First-principles data

compound; space group; functional; lattice constant a [Å]; b-axis lattice constant [Å]; unit-cell edge length c [Å]; β (conventional cell) [deg]
GeSi2N4; P21/m; DFT-PBEsol; 7.766; 2.976; 7.805; 119.6